{"formula": "MgPdIn", "sg": "I4mm", "xc": "r²SCAN", "electric field gradient V_zz at Mg [×10²¹ V/m²]": 0.39, "magnesium electric field gradient (EFG) asymmetry parameter": 0.00, "magnitude of the Mg quadrupole coupling constant [MHz]": 1.87, "highest pure quadrupole resonance frequency of magnesium [MHz]": 0.561, "electric field gradient V_zz at Pd [×10²¹ V/m²]": -2.12, "palladium electric field gradient (EFG) asymmetry parameter": 0.00}